Calculated properties

r²SCAN predicts that the Be3Ta2 (100) surface (Cmcm) has a work function φ of 4.16 eV. r²SCAN predicts that the Ga2Zr (110) surface (Cmmm) has a work function φ of 4.53 eV. r²SCAN predicts that the PdMgSr (001) surface (Pnma) has a work function φ of 2.52 eV. r²SCAN+rVV10 predicts that the (111) surface of La2Sc2O (P4/mmm) has a work function φ of 3.33 eV.